{"formula": "Li2BiAsO6", "sg": "C2", "xc": "GGA-PBEsol", "elastic Debye temperature [K]": 363.9}
{"formula": "BaSrTe2O6", "sg": "R-3", "xc": "HISS", "elastic Debye temperature [K]": 265.7}
{"formula": "AlNbO4", "sg": "P2/c", "xc": "PET-OMAD-S (machine-learned potential)", "elastic Debye temperature [K]": 619.1}
{"formula": "manganese rhodium cobalt silicide (MnRhCoSi)", "sg": "F-43m", "xc": "GGA-PBEsol", "elastic Debye temperature [K]": 478.8}
{"formula": "potassium lutetium oxide (KLuO2)", "sg": "P63/mmc", "xc": "optPBE-vdW", "elastic Debye temperature [K]": 381.3}
{"formula": "HfTi3Sn8", "sg": "P422", "xc": "PET-OMat-S (machine-learned potential)", "elastic Debye temperature [K]": 226.4}
{"formula": "Cs2Ge2O3", "sg": "R-3m", "xc": "DFT-LDA", "elastic Debye temperature [K]": 259.6}
{"formula": "In3AlAsSb3", "sg": "Amm2", "xc": "PET-MAD-S 1.6 (machine-learned potential)", "elastic Debye temperature [K]": 211.1}
{"formula": "TiNbRu3Ag", "sg": "Amm2", "xc": "GGA-PBEsol", "elastic Debye temperature [K]": 376.6}
{"formula": "CuGaSeTe", "sg": "Cc", "xc": "GGA-PBEsol", "elastic Debye temperature [K]": 254.2}
{"formula": "sodium barium antimonide (Na4BaSb2)", "sg": "R-3m", "xc": "GGA-PBEsol", "elastic Debye temperature [K]": 217.4}
{"formula": "magnesium zirconium nitride (MgZr3N)", "sg": "Pmmm", "xc": "GGA-PBEsol", "elastic Debye temperature [K]": 331.4}
{"formula": "Zn2SnSiO6", "sg": "R3", "xc": "GGA-PBEsol", "elastic Debye temperature [K]": 623.6}
{"formula": "BaCa2Zn2", "sg": "Cmmm", "xc": "GGA-PBEsol", "elastic Debye temperature [K]": 196.8}
{"formula": "CsBrCl2", "sg": "R-3m", "xc": "vdW-DF2", "elastic Debye temperature [K]": 143.5}
{"formula": "Fe5MoGe2", "sg": "P-4m2", "xc": "PET-OMat-S (machine-learned potential)", "elastic Debye temperature [K]": 384.9}